First-principles data

Task: estimate the strained cells' levels (r2SCAN, without spin-orbit coupling) result for rhombohedral SSb4Se5 in #160 (temperature: 600, bands: hse06, carriers: holes, doping: 19).
Answer: holes' deformation potential 5.1 eV